First-principles data

crystal  system  method  remark  log10 of an upper bound on the high-pressure rate constant in s⁻¹ at 200 °C  log10 of an upper bound on the high-pressure rate constant in s⁻¹ at 300 °C  log10 of an upper bound on the high-pressure rate constant in s⁻¹ at 400 °C
the gas-phase reaction SnMe3(hfac) → SnMe3 + hfac  hfac: hexafluoroacetylacetonato  a collision-limit estimate on ωB97M-V//PBE0-D3(BJ)  not checked against measurements  -19.4  -12.5  -7.7